Q: What does PBEsol give for Ga3PAs2 (Pmm2) (+1% biaxial strain in the (100) plane)?
A: The directional harmonic mean hole mass ⟨1/mh*⟩⁻¹ is 0.108 m0, the E(ε) − E(0) is 1.760 meV per atom and the mean biaxial stress (tension positive) is 1.508 GPa.

Q: What does r2SCAN give for Zn4HfSnO8 (No. 10) (on the lattice of Cd4HfSnO8) (remark: doubtful)?
A: The directional harmonic mean hole mass ⟨1/mh*⟩⁻¹ is 1.201 m0.

Q: What does PBE+D3(BJ)+SOC give for a sheet of InSe (-0.75% biaxial strain in its plane)?
A: The directional harmonic mean hole mass ⟨1/mh*⟩⁻¹ is 4.354 m0.

Q: What does r2SCAN give for Al2O3 (No. 33) (+2.4% biaxial strain in the (010) plane) (remark: doubtful)?
A: The directional harmonic mean hole mass ⟨1/mh*⟩⁻¹ is 2.391 m0 and the E(ε) − E(0) is 12.37 meV per atom.

Q: What does GFN1-xTB (tight binding) give for W2Mo2S5Se3 (No. 6) (+2.4% uniaxial strain along [100])?
A: The directional harmonic mean hole mass ⟨1/mh*⟩⁻¹ is 0.955 m0, the E(ε) − E(0) is 4.890 meV per atom and the longitudinal stress in uniaxial tension (+) or compression (−) is 3.533 GPa.

Task: estimate the r2SCAN result for Sc2Ti2O7 (C2/m) (remark: doubtful).
Answer: directional harmonic mean hole mass ⟨1/mh*⟩⁻¹ 1.390 m0

Q: What does PBEsol give for SnSi4C5 (I-4m2) (+3% biaxial strain in the (100) plane) (remark: doubtful)?
A: The directional harmonic mean hole mass ⟨1/mh*⟩⁻¹ is 0.520 m0.

Q: What does PBE give for ordered Ge1.5Si1.5N4 (No. 9) (+2% biaxial strain in the (100) plane) (remark: doubtful)?
A: The directional harmonic mean hole mass ⟨1/mh*⟩⁻¹ is 1.614 m0 and the E(ε) − E(0) is 10.68 meV per atom.

Task: estimate the PBEsol result for NaPF6 (Fm-3m) (remark: doubtful).
Answer: directional harmonic mean hole mass ⟨1/mh*⟩⁻¹ 6.059 m0

Task: estimate the PBEsol result for Pb2HfSnO6 (No. 123) (remark: doubtful).
Answer: directional harmonic mean hole mass ⟨1/mh*⟩⁻¹ 1.732 m0

Task: estimate the optB88-vdW result for KLiH2Te2 (No. 6) (+1.6% uniaxial strain along [001]).
Answer: directional harmonic mean hole mass ⟨1/mh*⟩⁻¹ 0.802 m0

Task: estimate the PBE+D3(BJ) result for AlGa3B4N4P4 (P-6m2) (remark: doubtful: the gap is so narrow that the bands may be inverted).
Answer: directional harmonic mean hole mass ⟨1/mh*⟩⁻¹ 0.228 m0